First-principles data

[PBE0-D3(BJ)//ωB97X-D3(BJ)] the gas-phase protolysis NbF5 + CH3CH(CH3)OH → Nb(CH3CH(CH3)O)F4 + HF (remark: the same calculation in ωB97M-V missed its lab check on transition metals' reaction enthalpies): enthalpy change of the reaction at 298 K = -5.3 kJ mol⁻¹
[CCSD(T)//ωB97X-D3(BJ)] addition reaction OsO4 + H2 → OsO2(OH)2 in the gas phase (remark: not checked against measurements): enthalpy change of the reaction at 298 K = -105.6 kJ mol⁻¹
[ωB97M-V//PBE0-D3(BJ)] gas-phase reaction MoOBr4 + NH3 → MoOBr3(NH2) + HBr (remark: not checked against measurements): reaction enthalpy ΔH_r at T = 298 K = 18.4 kJ mol⁻¹, ΔG (298 K, 1 bar) = 15 kJ mol⁻¹, ΔG (500 K, 1 bar) = 11 kJ mol⁻¹, ΔG (700 K, 1 bar) = 7 kJ mol⁻¹
[CCSD(T)//ωB97X-D3(BJ)] the gas-phase protolysis MoOCl4 + CH3OH → MoO(CH3O)Cl3 + HCl (remark: the same calculation in ωB97M-V missed its lab check on transition metals' reaction enthalpies): enthalpy change of the reaction at 298 K = -42.6 kJ mol⁻¹
[ωB97M(2)//PBE0-D3(BJ)] gas-phase reaction InEt3 + NH3 → InEt2(NH2) + C2H6 (remark: not checked against measurements): reaction enthalpy ΔH_r at T = 298 K = -57.5 kJ mol⁻¹
[ωB97M(2)//PBE0-D3(BJ)] gas-phase reaction Ru(acac)3 → Ru(acac)2(CH3) + CH3C(O)CHCO, acac: acetylacetonate (remark: not checked against measurements): reaction enthalpy Δ_rH at T = 298 K = 244.5 kJ mol⁻¹
[r2SCAN-D4//ωB97X-D3(BJ)] gas-phase reaction Al(CH3)3 + N2H4 → Al(NH2NH)(CH3)2 + CH4: enthalpy change of the reaction at 298 K = -109.2 kJ mol⁻¹
[CCSD(T)//PBE0-D3(BJ)] gas-phase reaction Cd(NEtMe)2 → Cd(NHMe)(NEtMe) + C2H4 (remark: not checked against measurements): reaction enthalpy ΔH_r at T = 298 K = 80.5 kJ mol⁻¹
[r2SCAN-D4//ωB97X-D3(BJ)] gas-phase reaction SiHCl3 + (CH3)2NNH2 → SiCl3NHN(CH3)2 + H2: enthalpy change of the reaction at 298 K = -71.3 kJ mol⁻¹
[r2SCAN-D4//ωB97X-D3(BJ)] gas-phase reaction MoOF4 + SiH3OSiOSiH3 → MoO(SiF(OSiH3)2)F3, second reactant: a molecular model of a twofold Si, which is a silylene; surface modeled: silica (remark: not checked against measurements): enthalpy change of the reaction at 298 K = -199.7 kJ mol⁻¹
[PW6B95-D3(BJ)//ωB97X-D3(BJ)] gas-phase reaction Ru(EtCp)2 + SiH(NH2)3 → RuH(EtCp) + Si(NH2)3(cyclo[C(CH2CH3)CHCHCHCH]), second reactant: a molecular model of a hydride on nitride; surface modeled: silicon nitride (remark: not checked against measurements): enthalpy change of the reaction at 298 K = 365.3 kJ mol⁻¹
[RPBE//PBE0-D3(BJ)] the gas-phase reaction Hf(CH3)2Cp2 → Hf(CH2)Cp2 + CH4 (remark: not checked against measurements): reaction enthalpy Δ_rH at T = 298 K = 123.9 kJ mol⁻¹
[PBE0-D3(BJ)] gas-phase reaction Rh(hfac)(C2H4)2 + NH3 → Rh(NH2)(C2H4)2 + Hhfac, hfac: hexafluoroacetylacetonato (remark: not checked against measurements): reaction enthalpy ΔH_r at T = 298 K = 180.3 kJ mol⁻¹, entropy of reaction, ΔS_rxn (T = 298 K, P = 1 bar) = 57 J/(mol K)
[ωB97M-V//ωB97X-D3(BJ)] gas-phase reaction BCl3 + HCOOH → BCl2OCHO + HCl: enthalpy change of the reaction at 298 K = -15.5 kJ mol⁻¹, reaction Gibbs energy Δ_rG at 100 °C and 1 bar = -13.4 kJ mol⁻¹, reaction Gibbs energy Δ_rG at 200 °C and 1 bar = -12.5 kJ mol⁻¹, reaction Gibbs energy Δ_rG at 300 °C and 1 bar = -11.8 kJ mol⁻¹, reaction Gibbs energy Δ_rG at 400 °C and 1 bar = -11.0 kJ mol⁻¹
[ωB97M-V//PBE0-D3(BJ)] gas-phase reaction Rh(cod)Cp → Rh(cyclo[CH2CH2CHCHCH2CHCHCH])Cp + H, cod: 1,5-cyclooctadiene (remark: not checked against measurements): reaction enthalpy Δ_rH at T = 298 K = 372.2 kJ mol⁻¹
[PBE0-D3(BJ)] the gas-phase reaction ZnHCl → Zn + HCl (remark: not checked against measurements): reaction enthalpy ΔH_r at T = 298 K = 117.5 kJ mol⁻¹, entropy of reaction, ΔS_rxn (T = 298 K, P = 1 bar) = 103 J/(mol K)